Computed values

Formula  Symmetry  System  Functional  Remark  Result
β-Ga2O3  -  Se(O), charge +2, on the O site with 3 Ga at 1.84 to 1.94 Å  r2SCAN  such values missed their lab check, which had only other elements  defect-induced change in the 2p binding energy of one gallium atom 4.4 Å from the center of the defect (initial-state model, relative to the perfect crystal) 1.06 eV
ZB GaAs  -  C(As)-Sn(Ga) pair, charge 0  r2SCAN  such values missed their lab check, which had only other elements; one k-point can split like atoms by about 0.3 eV  initial-state Ga 2p core-level shift (CLS) in binding energy vs. pristine bulk, mean over 3 atoms 2.6 Å from the defect centre -0.04 eV; initial-state Ga 2p core-level shift (CLS) in binding energy vs. pristine bulk, mean over 3 atoms 5.3 Å from the defect centre 0.11 eV; initial-state Ga 2p core-level shift (CLS) in binding energy vs. pristine bulk, mean over 2 atoms 5.6 Å from the defect centre -0.11 eV
wurtzite GaN  P63mc  In on Ga's site next to Sc on Ga's site, charge 0  r2SCAN  such values missed their lab check, which had only other elements  defect-induced change in the 2p binding energy of one gallium atom 4.0 Å from the center of the defect (initial-state model, relative to the perfect crystal) 0.05 eV; initial-state Ga 2p core-level shift (CLS) in binding energy vs. pristine bulk, mean over 2 atoms 4.2 Å from the defect centre -0.01 eV; initial-state Ga 2p core-level shift (CLS) in binding energy vs. pristine bulk, mean over 2 atoms 4.6 Å from the defect centre 0.01 eV; defect-induced change in the 2p binding energy of one gallium atom 4.7 Å from the center of the defect (initial-state model, relative to the perfect crystal) -0.01 eV